{"formula": "interstitial H near the interface of non-crystalline Al₂O₃ on β-Ga₂O₃(-201)", "case": "4.3 Å into the β-Ga2O3 from interface 1, bonded to 1 O at charge +1, bonded to 2 Ga at charge -1", "xc": "r²SCAN", "remark": "one site in one model; shallow levels aren't counted", "stable charge across the gap of β-Ga2O3 [e]": 1}